Calculations on ZrTiN2 (Pmmn) with rSCAN (remark: doubtful: it includes the strain energy of another functional's geometry) yield a formation energy per atom of -1.94 eV/atom. Calculations on IrPdSi (F-43m) with SCAN yield a formation energy per atom of -0.66 eV/atom. With HSE06, we obtain for Ga<sub>2</sub>AlP<sub>2</sub>Bi (Imm2) (remark: doubtful: it includes the strain energy of another functional's geometry) a formation energy per atom of -0.31 eV/atom. With r2SCAN, we obtain for ScPt2Ga (P4/mmm) a formation energy per atom of -1.01 eV/atom. Calculations on ordered Hf<sub>0.5</sub>Ti<sub>0.5</sub>Al (P4/mmm) with optB88-vdW yield a formation energy per atom of -0.38 eV/atom. Calculations on Ca<sub>2</sub>Al<sub>3</sub> (Fdd2) with vdW-DF3-opt2 yield a formation energy per atom of -0.28 eV/atom. With PET-OMat-S (machine-learned potential), we obtain for TiRu<sub>2</sub>RhAl<sub>2</sub> (Cmmm) a formation energy per atom of -0.84 eV/atom. With PBEsol, we obtain for Cu<sub>2</sub>CdGeS<sub>2</sub>Te<sub>2</sub> (Fmm2) a formation energy per atom of -0.24 eV/atom.